| crystal | symmetry | method | remark | highest zone-center phonon frequency [cm⁻¹] |
|---|---|---|---|---|
| WIrO4 | Cmmm, orthorhombic | PBE | without LO-TO splitting | 716 |
| NiCuAl2 | P4/mmm | PBE | without LO-TO splitting | 343 |
| InGaAlAs3 | Imm2, orthorhombic | PET-OMAD-S (machine-learned potential) | without LO-TO splitting | 352 |
| CsRbH2 | R-3m, rhombohedral | MACE-MPA-0 (machine-learned potential) | without LO-TO splitting | 745 |
| NiCuAl | P3m1, trigonal | PBE | without LO-TO splitting | 332 |
| Co2PtNiAl4 | P4/mmm | PET-OMat-S (machine-learned potential) | without LO-TO splitting | 356 |
| Fe2CoPd | P4/mmm, tetragonal | PBE | without LO-TO splitting | 249 |
| Cd2Hg3Se2Te3 | Cm, monoclinic | PBE | without LO-TO splitting | 163 |
| TaMoGe2Si2 | C2/m, monoclinic | SevenNet-l3i5 (machine-learned potential) | without LO-TO splitting | 387 |
| FeCoNi | Imm2, orthorhombic | EAM (force field) | without LO-TO splitting | 265 |
| FeCoPtNi | P4mm, tetragonal | PET-OMat-S (machine-learned potential) | without LO-TO splitting | 259 |
| Hf4CP4 | I4/mmm, tetragonal | PET-OMat-S+D3(BJ) (machine-learned potential) | without LO-TO splitting | 411 |
| Rh2CdPb3 | Fmm2, orthorhombic | PBE | without LO-TO splitting | 174 |
| Ag2CuAl | I-4m2, tetragonal | PBEsol | without LO-TO splitting | 231 |
| In3AuSn | Cm, monoclinic | MACE-MPA-0 (machine-learned potential) | without LO-TO splitting | 114 |
| WMo2Si6 | C222, orthorhombic | PBEsol | without LO-TO splitting | 422 |